PtSrSbO6 (P312) | r2SCAN | mean on-site interatomic force constant (IFC) for Sr 86 N/m | mean on-site interatomic force constant (IFC) for Pt 688 N/m | mean on-site interatomic force constant (IFC) for Sb 441 N/m | mean on-site interatomic force constant (IFC) for O 208 N/m
NiPdGaF6 (C2/c), at 300 K | r2SCAN+U | median mean free path of heat-carrying phonons 14 nm | v_median of heat-carrying phonons 1.8 km/s | median relaxation time of heat-carrying phonons 8.0 ps
AgMnLa2As2O2 (P-4m2), 600 K | r2SCAN (remark: metallic, and in good metals electrons carry most of the heat; the lattice part leaves out scattering by electrons, so may be too high) | κ_L along a 2.1 W/(m K) | lattice thermal conductivity κ_l in the b direction 2.1 W/(m K) | c-axis lattice thermal conductivity 0.72 W/(m K)
ordered GeTe0.75Se0.25 (R3m), conduction electrons | r2SCAN with spin–orbit coupling (remark: The undoped crystal's own electrons and holes change the coefficient by 10 μV/K or more up to 10¹⁸ per cm³ at 300 K, up to 10¹⁹ at 600 K and up to 10²⁰ at 900 K, and the second set's often at heavier doping and lower temperature too. Those values, of which some even have their sign reversed, hang on the gap, and on giving electrons and holes the same relaxation time. r2SCAN usually makes a gap too narrow. HSE06 gives these bands a gap of 0.42 eV) | (S²σ/τ)_max at T = 300 K subject to abs(S) ≥ 100 μV/K 4.6 ×10¹⁰ W/(m K² s) | (S²σ/τ)_max at T = 600 K subject to abs(S) ≥ 100 μV/K 13 ×10¹⁰ W/(m K² s)
MgCuLaS3 (P2_1/m) | r2SCAN | centroid of the La-projected phonon DOS 111 cm⁻¹ | centroid of the Cu-projected phonon DOS 123 cm⁻¹ | centroid of the Mg-projected phonon DOS 211 cm⁻¹ | centroid of the S-projected phonon DOS 226 cm⁻¹
Sn3PbTe4 (Cmmm) | HSE06 with spin–orbit coupling | intrinsic electrical conductivity divided by the relaxation time at 300 K 0.77 ×10¹⁸ per Ω m s | intrinsic electrical conductivity divided by the relaxation time at 600 K 2.4 ×10¹⁸ per Ω m s | intrinsic electrical conductivity divided by the relaxation time at 900 K 5.3 ×10¹⁸ per Ω m s
Mg6HfO8 (Fm-3m), holes | r2SCAN with spin–orbit coupling | thermoelectric power at 600 K and a carrier density of 1e+18 cm⁻³ 834 μV/K | thermoelectric power at 600 K and a carrier density of 1e+19 cm⁻³ 636 μV/K | thermoelectric power at 600 K and a carrier density of 1e+20 cm⁻³ 437 μV/K | thermoelectric power at 600 K and a carrier density of 1e+21 cm⁻³ 238 μV/K
monoclinic AlNbO4 (C2/m) | r2SCAN | temperature coefficient of the conduction band edge at 300 K (fixed lattice) -0.17 meV/K | conduction band edge shift due to zero-point motion in a fixed cell -285 meV | CB edge energy shift ΔE_c at 300 K excluding lattice expansion -309 meV
lithium arsenide (P6_3/mmc) | r2SCAN | electronic dielectric constant 6.54 | ε_ion 4.68 | refraction index 2.56 | Δn 0.000 | R (below E_g) 0.192 | electronic polarisability 9.87 Å³ per formula unit; vs measured: refractive index 2.28 (at 589 nm, only one index listed)
SnGaBaH (P3m1), 600 K | r2SCAN | frequency below which phonons contribute 50% of κ_L in 100 nm grains 62 cm⁻¹ | frequency below which phonons contribute 90% of κ_L in 100 nm grains 97 cm⁻¹
ScYN2 (R-3m), conduction electrons | r2SCAN with spin–orbit coupling (remark: The undoped crystal's own electrons and holes change the coefficient by 10 μV/K or more up to 10¹⁸ per cm³ at 600 K and up to 10¹⁹ at 900 K, and the second set's often at heavier doping and lower temperature too. Those values hang on the gap, and on giving electrons and holes the same relaxation time. r2SCAN usually makes a gap too narrow. HSE06 gives these bands a gap of 0.94 eV) | thermoelectric power at 900 K and a carrier density of 1e+18 cm⁻³ -143 μV/K | thermoelectric power at 900 K and a carrier density of 1e+19 cm⁻³ -258 μV/K | thermoelectric power at 900 K and a carrier density of 1e+20 cm⁻³ -203 μV/K | thermoelectric power at 900 K and a carrier density of 1e+21 cm⁻³ -69 μV/K
Tl3TaSe4 (I-43m) | r2SCAN+rVV10 and r2SCAN | maximum e_33 over all directions 0.53 C/m2 | magnitude of d_h 0.0 pC/N | longitudinal g_max 328 mV m/N | maximum thickness-mode electromechanical coupling coefficient k_t² 5.5 % | thin-film piezo coefficient e31f (max.) 0.87 C/m2 | energy-harvesting figure of merit FOM_max 4.4 GPa
ZnCa2As2 (Cmc2_1), 300 K | r2SCAN | wavenumber below which vibrational modes carry 50% of the heat current 51 cm⁻¹ | wavenumber below which vibrational modes carry 90% of the heat current 143 cm⁻¹
Sn3AlZr5 (P6_3/mcm) | PBEsol with spin–orbit coupling | electron-phonon resistivity at 300 K 69 μΩ·cm
ordered ZnTe0.5Se0.5 (P-4m2), holes | HSE06 with spin–orbit coupling | maximum S²σ/τ at 300 K 5.5 ×10¹⁰ W/(m K² s) | maximum S²σ/τ at 600 K 18 ×10¹⁰ W/(m K² s) | maximum S²σ/τ at 900 K 40 ×10¹⁰ W/(m K² s)
W2CaO6 (C2/m) | r2SCAN+U | c_v at 298 K 0.335 J g⁻¹ K⁻¹